First-principles data

Compound, Space group, Functional, Volume per atom [Å³/atom]
LuYPt6, Fm-3m, r²SCAN, 17